Simulation summary

At the DFT-PBE level, layered hexagonal aluminum nitride (relaxed from P63/mmc) (remark: doubtful: it includes the strain energy of another functional's geometry) shows an energy relative to the wurtzite structure of 114.7 meV/atom.
At the SevenNet-0 (machine-learned potential) level, zincblende cadmium sulfide (remark: doubtful: it includes the strain energy of another functional's geometry) shows an energy relative to the wurtzite structure of 1.08 meV/atom.
According to SevenNet-l3i5 (machine-learned potential), BP (boron phosphide) (space group P-6m2, hexagonal) (remark: doubtful: it relaxed to a cell whose proportions differ from the given one's by over 8%) has an energy relative to the wurtzite structure of 1443 meV/atom.
At the GFN1-xTB (tight binding) level, GaN (gallium nitride) (space group P-6m2, hexagonal) shows an energy relative to the wurtzite structure of 588.8 meV/atom.